| Compound | Space group | experiment | Method | K_0 [GPa] |
|---|---|---|---|---|
| Ag18RuN6Se5O18 | P3 | - | DFT-r2SCAN | 54 |
| ScSiO3 | P-31m | - | DFT-r2SCAN | 137 |
| In2S (indium(I) sulfide) | R-3m | - | r2SCAN+rVV10 | 42 |
| Hf2Al5Ge (hafnium aluminum germanide) | P4/mmm | - | DFT-r2SCAN | 116 |
| W3GaAl3Ge2 (tungsten gallium aluminum germanide) | C2 | - | DFT-r2SCAN | 185 |
| La2Pt3Ge (lanthanum platinum germanide) | Pmm2 | - | DFT-r2SCAN | 108 |
| HgBeSe2 (mercury beryllium selenide) | P-4m2 | - | r2SCAN+rVV10 | 65 |
| Zr2AuZn16 intermetallic | R3m | - | DFT-r2SCAN | 115 |
| LiPdSn2 | R3m | - | r2SCAN+rVV10 | 63 |
| Sc3SiTe2 | I4/mmm | - | DFT-r2SCAN | 65 |
| Ga2Hf5N3 (gallium hafnium nitride) | R-3m | - | DFT-r2SCAN | 186 |
| Y5Zn2 | C2/c | - | DFT-r2SCAN | 34 |
| LiSnF5 | C2/c | - | DFT-r2SCAN | 20 |
| CuAl7 intermetallic | Fm-3m | - | DFT-r2SCAN | 100 |
| Nb4InC3 (niobium indium carbide) | P63/mmc | - | DFT-r2SCAN | 218 |
| BaHf3N4 (barium hafnium nitride) | P63/mmc | - | DFT-r2SCAN | 193 |
| Sr3PbV12O32 (strontium lead vanadium oxide) | C2/m | - | r2SCAN+U | 61 |
| TaPt | P4/mmm | - | DFT-r2SCAN | 267 |
| BaGeSi | P213 | - | DFT-r2SCAN | 51 |
| Pt7Ga | Fm-3m | - | DFT-r2SCAN | 255 |
| Y3H2 (yttrium hydride) | P-3m1 | - | r2SCAN+rVV10 | 52 |
| ZrFeIr intermetallic | Imma | - | DFT-r2SCAN | 197 |
| Mg4FeO5 | C2/m | Mg0.8Fe0.2O (alloy, rock-salt, Fm-3m): bulk modulus = 158 GPa (300 K, isothermal, second-order Birch-Murnaghan fit, X-ray diffraction) | r2SCAN+U | 159 |
| Pd4Cu3Ga2 intermetallic | P-3m1 | - | DFT-r2SCAN | 171 |